DFT results

1. barium magnesium titanium oxide Ba2MgTi3O9 (P4/mmm, #123): HSE06 theoretical least direct gap 3.55 eV
2. Li1 O1 Se1 Y1 (P4/nmm, #129): HSE06 theoretical least direct gap 3.58 eV, theoretical band gap with spin-orbit coupling 3.44 eV, density 4.71 g/cm³, energy above competing phases 21 meV/atom
3. As1 O3 Sc1 (R3c, #161): HSE06 theoretical least direct gap 2.24 eV, theoretical band gap with spin-orbit coupling 2.18 eV
4. LiNbO3-type FeScO3: HSE06 theoretical least direct gap 4.11 eV, density 4.57 g/cm³, energy above competing phases 31 meV/atom
5. Al1 B6 O18 Sc1 Sr6 (R-3, #148): HSE06 theoretical least direct gap 6.92 eV
6. kesterite Ag2ZnGeS4 (I-4): HSE06 theoretical least direct gap 2.19 eV; vs experiment: Ag2ZnGeS4 (tetragonal, I-42m): band gap 2.5 eV
7. lithium thallium oxide LiTl3O2 (C2/m, #12): HSE06 theoretical least direct gap 1.98 eV
8. ZnAl2Te4 (I-4): HSE06 theoretical least direct gap 2.53 eV, density 4.80 g/cm³, energy above competing phases -10 meV/atom; vs experiment: density 4.95 g/cm³ (defect chalcopyrite (uncertain))